First-principles data

optPBE-vdW run on Ca3Al2Si2 [Immm], (100) surface, 10.2 Å film (remark: doubtful: it includes the strain energy of another functional's geometry) finished: surface formation energy = 1.19 J m⁻²
GGA-PBEsol run on YSn3, film, in (111) orientation,, about 11 Å thick, with Pb for the outermost Sn finished: calculated VBM–CBM gap = 0.00 eV
r²SCAN run on RuB [P-6m2], (11-20) surface, 9.9 Å film finished: calculated VBM–CBM gap = 0.00 eV
HSE06 run on potassium hexabromoosmate [C2/m, #12], (110) surface plane, 11.7 Å film finished: EA = 4.80 eV
HSE06 run on Y4GaTeSe2 [P2/m, #10], Al-on-Ga substitution (Al(Ga)), 1 in 4 finished: substitution energy E_sub = 0.85 eV
r²SCAN run on Au4Ag3In2 [C2/m, #12], (100) surface plane, 8.8 Å film (remark: doubtful) finished: electronic density of states near the Fermi level (within about 0.2 eV) = 0.304 states/eV per atom
r²SCAN50 run on BeHg4S2Se3 [Imm2, #44] finished: calculated VBM–CBM gap = 2.65 eV
HSE06 run on hcp Ru [P63/mmc] finished: electronic density of states near the Fermi level (within about 0.4 eV) = 0.602 states/eV per atom
r²SCAN+D3(BJ) run on Ti2Nb2CN3 [P4/mmm], (110) surface, 8.6 Å film finished: electronic density of states near the Fermi level (within about 0.2 eV) = 0.418 states/eV per atom
TPSS run on ZrNb3Ti2Ge4 [Amm2, #38] (remark: doubtful: it includes the strain energy of another functional's geometry) finished: formation energy = -0.68 eV/atom
r²SCAN+SOC run on gallium antimonide [R-3m, #166], (0001) surface plane, 14.2 Å film (remark: doubtful: it includes the strain energy of another functional's geometry) finished: surface formation energy = 0.71 J m⁻²
r²SCAN+rVV10 run on YMn3Al2Ga2O12 [C2/m] (remark: not the ground state) finished: formation energy = -2.68 eV/atom
r²SCAN run on magnesium hafnate [R-3, #148], (10-11) surface plane, 8.7 Å film finished: surface formation energy = 1.67 J m⁻²
HSE12s run on V5Si [Cmmm, #65], (010) surface plane, 18.3 Å film finished: electronic density of states near the Fermi level (within about 0.2 eV) = 0.597 states/eV per atom
r²SCAN+rVV10 run on MoGeO2 [R-3m, #166], (11-20) surface plane, 4.2 Å film finished: E_vac − EF = 3.84 eV
r²SCAN run on NbWCN [Cm, #8], neutral N-site vacancy (V(N)) (next to 1 Nb and 5 W), 24-atom cell finished: electronic density of states near the Fermi level (within about 0.4 eV) = 0.305 states/eV per atom
r²SCAN run on silicon [P2_1/m, #11], (010) surface plane, 11.5 Å film, hydrogen-capped finished: EA = 3.32 eV
r²SCAN+D3(BJ)-ATM run on pyrite-type palladium pernitride, S-on-N substitution (S(N)), 1 in 32 (remark: doubtful: it includes the strain energy of another functional's geometry) finished: substitution energy E_sub = -0.33 eV
GGA-PBEsol run on CrRh5 [P-62m, #189] (remark: without LO-TO splitting) finished: ω_max(Γ) = 262 cm^-1
HSE06 run on BaMg2Au [R3m, #160], (11-20) surface plane, 9.6 Å film finished: electronic density of states near the Fermi level (within about 0.2 eV) = 0.668 states/eV per atom
r²SCAN run on Sr3BiO6 [R-3, #148], Sb-on-Bi substitution (Sb(Bi)) (site 2 of 2), 1 in 4 (remark: doubtful) finished: substitution energy E_sub = -2.56 eV
MS1 run on NbVMo2 [Fm-3m, #225], neutral Nb-site vacancy (v(Nb)), 32-atom cell finished: electronic density of states near the Fermi level (within about 0.4 eV) = 0.785 states/eV per atom
HLE17 run on PdTeSe [P21/m] finished: electronic density of states near the Fermi level (within about 0.2 eV) = 0.486 states/eV per atom
HSE06 run on CaLa4Se5 [I4/m, #87], neutral Ca self-interstitial (Ca(i)), 30-atom cell, from the pure elements (remark: doubtful: it includes the strain energy of another functional's geometry) finished: defect formation enthalpy ΔHf = 4.15 eV